Simulation summary

Crystal; Symmetry; Case; Method; Remark; Result
the gas-phase ion-pair formation e⁻ + GaOCl → GaO⁺ + Cl⁻ + e⁻; -; -; PBE0-D3(BJ)//ωB97X-D3(BJ); not checked against measurements; reaction threshold energy from thermochemistry at 0 K 9.89 eV
reaction RhCp(CO)2* + H* → Rh(CO)2* + CpH* on Rh(211); -; -; harmonic transition-state theory on r2SCAN+rVV10//rev-vdW-DF2; "the same calculation in rev-vdW-DF2 missed its lab check on barriers; the saddle is only one stage's, and another may be higher; DFT didn't follow the whole path; the slab's lower magnetic state isn't used"; log10 of the reverse rate constant in s⁻¹ at 300 °C, per site at unit coverages 7.8
the gas-phase ion-pair formation e⁻ + Si(SiH3)Cl2 → Si(SiH3)Cl⁺ + Cl⁻ + e⁻; -; -; r2SCAN-D4//ωB97X-D3(BJ); not checked against measurements; reaction threshold energy from thermochemistry at 0 K 8.26 eV
isolated neutral F–Nb atom pair; -; lowest state found, head-on (180° c.m. scattering), c.m. energies; scalar-relativistic ωB97M-V; not checked against measurements; "classical turning point at 1 eV 1.376 Å; classical turning point at 3 eV 1.335 Å; classical turning point at 10 eV 1.231 Å; classical turning point at 30 eV 1.071 Å; classical turning point at 100 eV 0.852 Å; classical turning point at 300 eV 0.659 Å"
am-In₂O₃; -; "O atom (bonded to 3 In; 2.96 Å from the defect) at interstitial H (charge +1; as a hydroxyl; nearest metals In at 2.9 Å, In at 2.9 Å, In at 2.9 Å, In at 3.1 Å and In at 3.1 Å)"; HSE06 on r2SCAN geometries; "such values missed their lab check; a learned potential made the glass"; nuclear quadrupole coupling constant C_Q of ¹⁷O 6.15 MHz
amorphous TiO₂ surface with an OH density of 4.1 nm⁻²; -; "TiCl4 adsorbed on a full inhibitor layer of acetic acid (bound by AcOH + OH* → C2H3O2* + H2O; 4.1 per nm²), less one molecule per cell,, supercell area of 1.46 nm²"; r2SCAN+rVV10; one patch of a glass that a learned potential made; "nearest-neighbour distance from the molecule's Cl to surface H 2.39 Å; nearest-neighbour distance from the molecule's Ti to surface O 2.15 Å; z-position of the precursor Ti relative to the top heavy atom of the undisturbed layer 1.5 Å; net Bader charge on the adsorbed molecule -0.07 e"
near-interface N_O after H addition in a stack of amorphous Al₂O₃ on (001)-oriented bixbyite In₂O₃; -; 2.5 Å deep in bixbyite-phase In₂O₃, relative to interface 1; DFT-HSE06; "one site in one model; the passivant doesn't stay bonded at the defect; its depth differs with its charge; not checked against measurements"; energy of the passivation reaction (products minus reactants), with the atomic chemical potential set by H₂ molecules and E_F at the centre of the gap of bixbyite In₂O₃ -1.20 eV
monoclinic ZrO2; P21/c; vacancy of Zr, net spin 1 μB at charge -3 and 0 μB at charge -4; HISS; "one charge is never the lowest (negative U); such values missed their lab check"; "vertical optical emission energy, conduction band to defect, charge -3 before capture 1.98 eV; vertical photoionisation energy for electron release from charge state -4 5.40 eV"
atomic Ir adsorbed on Ir(111); -; -; rev-vdW-DF2; -; shortest iridium-iridium bond from adsorbate to surface 2.45 Å
Si₂H₆* on Si-terminated CoSi₂(111) precovered by SiCl* at 5.4 nm⁻²; -; A = 1.12 nm²; rev-vdW-DF2; this method missed its lab check on clean surfaces; "surface binding energy of the adsorbate, E_b (negative if bound) -0.48 eV; weakening of adsorption relative to the clean surface (positive if weaker) -0.13 eV"
low-density a-InGaZnO₄ model with ρ = 5.24 g·cm⁻³; -; "Ga atom (bonded to 4 O; 2.70 Å from the defect) at an O vacancy holding two H (charge 0; as two H on metals; the missing O was bonded to 2 Ga and 2 Zn; nearest metals Ga at 1.8 Å, Zn at 2.1 Å, Ga at 2.7 Å, Zn at 2.7 Å and Zn at 3.6 Å)"; DFT-r2SCAN; "not checked against measurements; a learned potential made the glass; includes a lasting rearrangement of the glass; with the core hole its sign may differ"; "initial-state contribution to the Ga 1s binding energy shift from the average over Ga atoms in the defect-free film -0.30 eV; defect-induced initial-state shift in the Ga 1s binding energy of the same atom -0.43 eV"
NiAl; Pm-3m; Ag migration by the vacancy mechanism, on Ni's site, paired with a vacancy of Ni; RPBE on r2SCAN geometries; "the same calculation in r2SCAN missed its lab check; an upper bound"; activation energy of diffusion at a fixed vacancy concentration 2.32 eV
the second transition state in the aqueous cleavage of the Si-N bond of Si(NH2)2(OH)-NHSiH3 (a cluster model of silicon nitride) by water (helped by NH4⁺); -; "3 further explicit waters, etchant at 1 mol/L, associative path; at this point: H transfer"; ωB97M-V/SMD//B3LYP-D4; -; "Si–N(leaving group) Wiberg bond index 0.53; IAO atomic charge at the Si centre 1.77 e; partial charge on the leaving nitrogen from intrinsic atomic orbital analysis -1.06 e"
gas-phase dissociation InH(NMe2) → InH + NMe2; -; -; r2SCAN-D4//ωB97X-D3(BJ); not checked against measurements; BDE at 0 K 1.09 eV
gas-phase DEA reaction e⁻ + PtI → Pt + I⁻; -; -; CCSD(T)//ωB97X-D3(BJ); "not checked against measurements; includes a large, rough spin-orbit shift; a ground state's spin is unsure"; reaction threshold energy from thermochemistry at 0 K -0.45 eV
a-Si₃N₄ slab terminated by NH₂ (4.3 nm⁻²) and NH (4.3 nm⁻²); -; reaction N-H* + Ru(EtCp)(dmpd) → N-Ru(EtCp)* + Hdmpd (Ru(EtCp)(dmpd) = (2,4-dimethylpentadienyl)(ethylcyclopentadienyl)ruthenium), cell footprint 1.16 nm², gas pressure set to 10 Pa; transition-state theory on r2SCAN+rVV10; "this method missed its lab check on sticking probabilities; crowded by its periodic images; its edge-sharing tetrahedra may be unusually reactive; one patch of a glass that a learned potential made; the saddle may be that of another motion; the slab has a lower form"; "k_B T² d ln k/dT for the reaction from the adsorbed state at 250 °C 1.25 eV; log10 of the prefactor of the reaction from the adsorbed state in s⁻¹ at 250 °C 13.5; log10 of the rate constant from the adsorbed state in s⁻¹ at 250 °C 1.5; base-10 logarithm of the reverse rate coefficient in s⁻¹ at 250 °C 9.0; log10(forward TOF / s⁻¹) at 250 °C, without the back reaction -4.3"
Ir₃Si; I4/mcm, no. 140; -; rev-vdW-DF2; -; "highest phonon wavenumber, LO-TO splitting not included 432 1/cm; zero-point vibrational energy 0.034 eV/atom; vibrational contribution to the molar entropy at 298 K, per mole of formula units 130.0 J/(mol K)"
a free-standing (110) film of 6 cation layers cut from tetragonal (P42/nmc) HfO2; -; indexed on a 3.6 × 3.6 × 5.2 Å cell, with 1 NH3 taken up on each face per 26 Å² cell; r2SCAN+rVV10; "not checked against measurements; the film left that phase as it relaxed, and what it became depends on the search; sensitive to the arrangement of H"; magnitude of the vacuum-level offset between the two faces 0.00 eV
unimolecular decomposition of the isolated TeH(CF₃) cation to TeH + CF₃⁺; -; -; ωB97M-V//ωB97X-D3(BJ); not checked against measurements; energy of dissociation at 0 K 1.88 eV
H-terminated Si(111) (one H per surface Si atom); -; etch step (*Si)3SiH + I(g) → (*Si)3Si• + HI(g) (I• taking H), in-plane cell area of 1.15 nm²; r2SCAN+rVV10; "not checked against measurements; without the halogen atom's spin-orbit coupling"; "adsorption energy E_ads before reaction (negative = exothermic) -0.49 eV; overall reaction energy (isolated reactants to isolated products) 0.08 eV"
an N dangling bond (backed by two Si) with added H near the interface of Si3N4 on Si(001); -; 3.4 Å into the amorphous Si3N4 from interface 1; DFT-HSE06; "one site in one model; a lower structure may be missing; not checked against measurements"; "binding energy (positive if bound) relative to interstitial H 4.3 Å into the amorphous Si3N4 (Fermi level at the VBM of Si) 1.34 eV; binding energy (positive if bound) relative to interstitial H 4.3 Å into the amorphous Si3N4 (Fermi level at mid-gap of Si) 1.34 eV; binding energy (positive if bound) relative to interstitial H 4.3 Å into the amorphous Si3N4 (Fermi level at the CBM of Si) 1.34 eV"
rutile GeO₂; -; point defect Hf_Ge, neutral charge state; DFT-r2SCAN; -; Hf displacement from the ideal lattice site 0.00 Å
dried amorphous SiO₂ surface with strained, exposed Si and a free OH density of 1.4 nm⁻²; -; "surface O atom (bonded to Si, and to C of the adsorbate; 1.6 Å below the adsorbate-free surface's top heavy atom) beside reacted 3-hexyne (inserted into a surface Si-O bond), surface coverage 0.69 nm⁻²"; r2SCAN ΔSCF on r2SCAN+rVV10 geometries; "its lab check passed, but had no case like this; one small patch, and a learned potential made the glass; the surface is metastable, as it has a lower form; other products may be lower"; "O 1s binding energy (referenced to the vacuum level of the adsorbate-free surface, calibrated to one measured line) 538.18 eV; O 1s binding energy shift relative to the substrate peak 0.01 eV; initial-state part of BE(O 1s) − BE(substrate O 1s) 0.42 eV; O 1s final-state shift vs. the substrate line -0.41 eV"
gas-phase reaction Ir(EtCp)(cod) → Ir(cyclo[C(CH2)CHCHCHCH])(cod) + CH3; -; cod: 1,5-cyclooctadiene; optB88-vdW//PBE0-D3(BJ); not checked against measurements; ΔH_298K of reaction 309.0 kJ mol⁻¹